Computed values

formula  symmetry  system  theory  result  measured
ZB GaAs(110) surface  -  thickness t = 10.2 Å  DFT (PBE)  electron affinity (EA) 4.08 eV  electron affinity = 4.07 eV (single crystal, (110) face, photoelectric threshold minus gap)
BiNbLi<sub>2</sub>O<sub>6</sub>  R-3  -  DFT (PBEsol)  lattice parameter a 5.208 Å; unit-cell edge length c 14.33 Å; crystal density 6.092 g/cc; average nearest-neighbor distance ⟨d<sub>NN</sub>⟩ 1.967 Å; minimum interatomic distance 1.947 Å  -
AlNi(001) surface  P2<sub>1</sub>3  thickness t = 11.6 Å  DFT (PBE)  average nearest-neighbor distance ⟨d<sub>NN</sub>⟩ 2.415 Å; film thickness measured between the outermost atomic centers 9.972 Å; minimum interatomic distance 2.373 Å  -
PtSSe  P-3m1  nanosheet, N = 2 layers  PBE+D3(BJ)  cleaving energy 0.59 J m-2  -